First-principles data

## Ni4Sr3BaSi4 in I4mm, at 4 GPa
r2SCAN results
volume strain εV: -17.54 %

## GeF4 in I-43m, at 4 GPa
HSE06+D3 results
remark: doubtful: two programs disagree under rVV10
volume strain εV: -20.10 %

## ordered Sc0.5Al0.5N in P3m1, at 7.5 GPa
r2SCAN results
volume strain εV: -4.068 %

## HfMoS3Te in P3m1, at 1 GPa
r²SCAN+D3(BJ) results
volume strain εV: -2.417 %